Computed values

- [HfF2(H2O)6]²⁺ in aqueous solution, dodecahedral, singlet: ωB97M-V/SMD//B3LYP-D4 with no outer waters lowest Wiberg bond order from Hf to F 0.70, highest Wiberg bond order from Hf to F 0.71, lowest Wiberg bond order from Hf to water 0.31, highest Wiberg bond order from Hf to water 0.37